| Compound | Symmetry | Method | Result |
|---|---|---|---|
| Li2Ba2TeO6 | R-3m | an optimally tuned hybrid (PBE-based, with a spin-orbit correction) | calculated excess of the least direct gap over the band gap, by the optimally tuned hybrid 0.00 eV |
| Ca2ZnN2 | I4/mmm | an optimally tuned hybrid (PBE-based, with a spin-orbit correction) | calculated excess of the least direct gap over the band gap, by the optimally tuned hybrid 0.31 eV |
| cadmium germanium nitride (CdGeN2) | Pna21 | an optimally tuned hybrid (PBE-based, with a spin-orbit correction) | calculated excess of the least direct gap over the band gap, by the optimally tuned hybrid 0.00 eV |
| Cs2AuTaS4 | C2 | an optimally tuned hybrid (PBE-based, with a spin-orbit correction) | calculated excess of the least direct gap over the band gap, by the optimally tuned hybrid 0.24 eV |
| KCu3S2 | C2/m | an optimally tuned hybrid (PBE-based, with a spin-orbit correction) | calculated excess of the least direct gap over the band gap, by the optimally tuned hybrid 0.08 eV |
| MgZnTi2O6 | R3 | an optimally tuned hybrid (PBE-based, with a spin-orbit correction) | calculated excess of the least direct gap over the band gap, by the optimally tuned hybrid 0.07 eV |
| Ca2(BH4)3Cl | C2221 | an optimally tuned hybrid (PBE-based) | calculated excess of the least direct gap over the band gap, by the optimally tuned hybrid 0.00 eV; tuned share of exact exchange at short range 46.0 %; spread of the Wannier function that it's tuned on 1.38 Å² |
| SD-Li2PO2N | - | an optimally tuned hybrid (PBE-based) | calculated excess of the least direct gap over the band gap, by the optimally tuned hybrid 0.03 eV; tuned share of exact exchange at short range 32.2 %; spread of the Wannier function that it's tuned on 2.28 Å² |
| cadmium disulfate (CdS2O7) | P21/c | an optimally tuned hybrid (PBE-based, with a spin-orbit correction) | calculated excess of the least direct gap over the band gap, by the optimally tuned hybrid 0.02 eV |
| Li3TaO4 | Pmn21 | an optimally tuned hybrid (PBE-based, with a spin-orbit correction) | calculated excess of the least direct gap over the band gap, by the optimally tuned hybrid 0.23 eV |
| TlBi2O4I | P4/mmm | an optimally tuned hybrid (PBE-based, with a spin-orbit correction) | calculated excess of the least direct gap over the band gap, by the optimally tuned hybrid 0.33 eV |
| Sr2InTaO6 | I4/m | an optimally tuned hybrid (PBE-based, with a spin-orbit correction) | calculated excess of the least direct gap over the band gap, by the optimally tuned hybrid 0.02 eV |
| Mg2SeS | R-3m | an optimally tuned hybrid (PBE-based, with a spin-orbit correction) | calculated excess of the least direct gap over the band gap, by the optimally tuned hybrid 0.95 eV |
| Cd2HfTiO6 | R3 | an optimally tuned hybrid (PBE-based, with a spin-orbit correction) | calculated excess of the least direct gap over the band gap, by the optimally tuned hybrid 0.00 eV |
| Tl3OI | P63/mmc | an optimally tuned hybrid (PBE-based, with a spin-orbit correction) | calculated excess of the least direct gap over the band gap, by the optimally tuned hybrid 0.00 eV |
| sodium metasilicate (Na2SiO3) | Cmc21 | an optimally tuned hybrid (PBE-based) | calculated excess of the least direct gap over the band gap, by the optimally tuned hybrid 0.31 eV; tuned share of exact exchange at short range 38.0 %; spread of the Wannier function that it's tuned on 1.07 Å² |
| defect chalcopyrite mercury thiogallate | I-4 | an optimally tuned hybrid (PBE-based, with a spin-orbit correction) | calculated excess of the least direct gap over the band gap, by the optimally tuned hybrid 0.00 eV |
| Ra2MgF6 | I4/mmm | an optimally tuned hybrid (PBE-based, with a spin-orbit correction) | calculated excess of the least direct gap over the band gap, by the optimally tuned hybrid 0.00 eV |
| double perovskite barium indium tantalate | - | an optimally tuned hybrid (PBE-based, with a spin-orbit correction) | calculated excess of the least direct gap over the band gap, by the optimally tuned hybrid 0.00 eV |
| sodium bismuth titanate (NaBiTi2O6) | Pmc21 | an optimally tuned hybrid (PBE-based, with a spin-orbit correction) | calculated excess of the least direct gap over the band gap, by the optimally tuned hybrid 0.12 eV |
| NaMgP | P-43m | an optimally tuned hybrid (PBE-based) | calculated excess of the least direct gap over the band gap, by the optimally tuned hybrid 0.00 eV; tuned share of exact exchange at short range 29.6 %; spread of the Wannier function that it's tuned on 2.88 Å² |
| CaF2·6H2O | P321 | an optimally tuned hybrid (PBE-based) | calculated excess of the least direct gap over the band gap, by the optimally tuned hybrid 0.00 eV; tuned share of exact exchange at short range 43.9 %; spread of the Wannier function that it's tuned on 0.94 Å² |
| LiLa2TaO6 | C2/m | an optimally tuned hybrid (PBE-based, with a spin-orbit correction) | calculated excess of the least direct gap over the band gap, by the optimally tuned hybrid 0.14 eV |
| rhombohedral Ba2BiTaO6 | - | an optimally tuned hybrid (PBE-based, with a spin-orbit correction) | calculated excess of the least direct gap over the band gap, by the optimally tuned hybrid 0.03 eV |
| copper thiophosphate (Cu3PS4) | Pmn21 | an optimally tuned hybrid (PBE-based, with a spin-orbit correction) | calculated excess of the least direct gap over the band gap, by the optimally tuned hybrid 0.12 eV |
| K2PdBr2Cl2 | C2 | an optimally tuned hybrid (PBE-based, with a spin-orbit correction) | calculated excess of the least direct gap over the band gap, by the optimally tuned hybrid 0.03 eV |
| PbFCl-type bismuth oxybromide | - | an optimally tuned hybrid (PBE-based, with a spin-orbit correction) | calculated excess of the least direct gap over the band gap, by the optimally tuned hybrid 0.24 eV |
| Ba3Hf2SnO9 | P-3m1 | an optimally tuned hybrid (PBE-based, with a spin-orbit correction) | calculated excess of the least direct gap over the band gap, by the optimally tuned hybrid 0.24 eV |
| calcium metaborate (CaB2O4) | P21/c | an optimally tuned hybrid (PBE-based) | calculated excess of the least direct gap over the band gap, by the optimally tuned hybrid 0.00 eV; tuned share of exact exchange at short range 34.9 %; spread of the Wannier function that it's tuned on 0.86 Å² |
| AgI | Fm-3m | an optimally tuned hybrid (PBE-based, with a spin-orbit correction) | calculated excess of the least direct gap over the band gap, by the optimally tuned hybrid 1.68 eV |
| Ca(ClO4)2·4H2O | Fddd | an optimally tuned hybrid (PBE-based) | calculated excess of the least direct gap over the band gap, by the optimally tuned hybrid 0.03 eV; tuned share of exact exchange at short range 46.4 %; spread of the Wannier function that it's tuned on 2.68 Å² |
| rubidium calcium chloride (RbCaCl3) | R-3c | an optimally tuned hybrid (PBE-based, with a spin-orbit correction) | calculated excess of the least direct gap over the band gap, by the optimally tuned hybrid 0.00 eV |